First-principles data

NaCl-type BaS, -1.5% biaxial strain in the (111) plane
functional: PET-OMat-S+D3(BJ) (machine-learned potential)
energy relative to the unstrained cell: 3.130 meV/atom
mean in-plane stress, positive in tension: -1.050 GPa

YCu in Pm3̄m
functional: GGA-PBEsol
electrons' mean free path at 300 K: 6.685 nm